Calculated properties

crystal  system  method  remark  result
N solute at the Σ17 (530)[001] symmetrical tilt GB in bcc Mo  A = 0.87 nm² per solute  DFT (r2SCAN)  not checked against measurements  free surface segregation energy of an interstitial solute relative to bulk Mo, solute left in place on cleaving (< 0 when bound) -2.60 eV
O segregated to the coincidence interface between Mo(110) and Si-terminated 3C-SiC(111)  areal solute density 1/0.84 nm⁻², commensurate 6:5 surface cells, θ = 19.5°, ε(SiC) = 2.3%, 0.2%  DFT (r2SCAN)  not checked against measurements; an idealized interface, with no sites tried inside the SiC  fracture-surface segregation energy of an interstitial solute relative to bulk Mo, solute on the Mo side (negative if bound) -4.29 eV
C at the coincidence interface of Mo(110) with TiN(001)  one solute atom per 0.84 nm², matched at 12:10 surface cells, rotated by 26.2°, TiN strained by -1.9% and -4.1%  DFT (r2SCAN)  not checked against measurements; an idealized interface, with no sites tried inside the TiN; the fracture surfaces are metastable  fracture-surface segregation energy of an interstitial solute relative to bulk Mo, solute on the Mo side (negative if bound) -2.30 eV